At the SevenNet-0 (machine-learned potential) level, a (001)-oriented surface of Mo$_2$WSi$_6$ (C222) (19.9 Å film) shows a surface energy γ of 0.9 J/m^2.

According to MACE-MPA-0 (machine-learned potential), a (11$\bar{2}$0)-oriented surface of Sn$_2$KAsBr$_2$ (P$\bar{6}$m2) (4.2 Å film) has a surface energy γ of 0.2 J/m^2.

According to DFT (PBE), a (110)-oriented surface of CuNi$_2$Ir (Pmmm) (6.4 Å film) has a surface energy γ of 1.9 J/m^2.

At the DFT (PBEsol) level, Ga$_2$AlN$_3$ (P3m1) shows a unit-cell edge length a of 3.153 angstrom, a c-axis length of 7.721 angstrom, a calculated density of 5.208 g cm⁻³, an average nearest-neighbor distance of 1.918 angstrom and a Ga–neighbour distance averaged over the 4 closest atoms of 1.942 angstrom.

At the DFT (PBEsol) level, Si$_6$SnC$_5$ (P31m) shows a harmonic mean of the directional hole effective masses of 0.605 m_0, a shear modulus (VRH average) of 112.0 GPa, an aggregate Young's modulus Y (VRH) of 271.6 GPa, a highest Γ-point phonon frequency of the simulation cell of 924.5 cm⁻¹, an energy relative to the composition-weighted average of SiSn and SiC in their P$\bar{6}$m2 forms of 191.7 meV atom⁻¹ and a Poisson's ratio ν$_H$ in the Hill approximation of 0.212.

According to MACE-MPA-0 (machine-learned potential), AlInSe$_3$ (R32) has a bulk modulus B$_0$ of 61 GPa.

According to DFT (PBEsol), W$_3$TaGe$_4$Si$_4$ (Cm) has an E$_f$ of -0.3 eV/atom.

At the DFT (PBE) level, GaAlSc$_2$N$_4$ (Cm) shows an E$_f$ of -1.2 eV/atom.